First-principles data

- a free-standing (011) film of 6 cation layers cut from polar orthorhombic (Pca21) ZrO2, polar axis c, with 3 H2O taken up on each face and 1 × (H⁺ taken off on the positive face and H⁺ added on the negative face) per 38 Å² cell: HSE06 on r2SCAN+rVV10 geometries (remark: not checked against measurements) surface formation energy (mean of both faces, relative to the crystal and free H2O at 0 K) -0.07 J/m², energy with respect to the bulk monoclinic (P21/c) phase and isolated H2O at 0 K 33.4 meV per cation
- free-standing Hf0.5Zr0.5O2 slab (parent phase: polar orthorhombic Pca21, orientation: (111), cation layers: 10), polar axis c, Hf and Zr in alternate planes, with 4 H2O taken up on each face and 1 × (H⁺ taken off on the positive face and H⁺ added on the negative face) per 45 Å² cell: r2SCAN on r2SCAN+rVV10 geometries (remark: not checked against measurements) surface formation energy (mean of both faces, relative to the crystal and free H2O at 0 K) -0.33 J/m², energy with respect to the bulk monoclinic (P21/c) phase and isolated H2O at 0 K 8.4 meV per cation, relative energy of the parent bulk polymorph, referenced to bulk monoclinic P21/c 54.6 meV per cation, ΔE_ads per cell for H2O on the clean film (negative for exothermic adsorption) -10.672 eV
- unsupported 8-cation-layer HfO2 (101) slab cleaved from the centrosymmetric orthorhombic Pbcn phase, indexed on a 4.9 × 5.7 × 5.2 Å cell, bare: r2SCAN on r2SCAN+rVV10 geometries (remark: not checked against measurements; it may have no barrier to the lower form; only metastable) surface formation energy (mean of both faces) 1.73 J/m², ΔE vs. bulk monoclinic (P21/c) 642.7 meV per cation, unsigned vacuum potential jump ΔV_vac between opposite faces 0.00 eV
- Co (Fm-3m), (3 -1 1) surface, unreconstructed, vicinal to (100): r2SCAN+rVV10 on rescaled PBEsol geometries (remark: not checked against measurements) surface formation energy 3.02 J/m²
- unsupported (01-11) film of hexagonal (P-3m1) La2O3, 6 cation layers thick, indexed on a 3.9 × 3.9 × 6.1 Å cell, 2×1 cell, with 8 H2O taken up on each face per 55 Å² cell: PBEsol on r2SCAN+rVV10 geometries (remark: the same calculation in r2SCAN+rVV10 missed its lab check) surface formation energy (mean of both faces, relative to the crystal and free H2O at 0 K) -1.41 J/m², reaction energy per H2O taken up by the bare film (negative if exothermic) -0.908 eV